Calculated properties

Within LDA, RuPtGa2 (space group No. 123) (remark: doubtful) is found to have a mean magnitude of the group velocity on the Fermi surface of 5.228 10⁵ m/s.
Within HLE16, Sr2In2O5 (space group No. 121) (remark: doubtful) is found to have a harmonic average of the effective mass of holes over crystal directions of 2.406 m0.